* otherwise clean Si(001)-2×1, strained by −3.0% in its plane, reaction SiH2* → SiH* + H* (decomposition of an adsorbed fragment; the group's H moves to a surface Si atom that is two bonds from its site) bridging the two atoms of one dimer (Si and Si), 2.22 nm² cell: HSE06-D3(BJ)//r2SCAN+rVV10 (remark: not checked against measurements; the path was followed in a higher electronic state) reaction energy, E(products) − E(reactants) 0.18 eV
* amorphous TiO2 with 4.1 OH/nm², reaction MoCp2H2 → MoH(C5H5)2* + H* (MoCp2H2 = bis(cyclopentadienyl)dihydridomolybdenum), simulation cell cross-section 1.46 nm²: optB88-vdW//r2SCAN+rVV10 (remark: not checked against measurements; one patch of a glass that a learned potential made) ΔE, separated reactants → adsorbed products 0.02 eV